- c-In₂O₃, Be incorporated on the In sublattice (Be_In), charge 0, spin 1/2, on the In site with 6 O at a mean 2.19 Å, about C1 symmetry, nucleus: In with 6 O at 2.09 to 2.21 Å, 2.18 Å from the atom with the most spin: DD-PBE0 on HSE06 geometries (remark: a lower, rearranged state exists) C_Q(¹¹⁵In) -175 MHz, atomic spin population (Voronoi partitioning) -0.009 electrons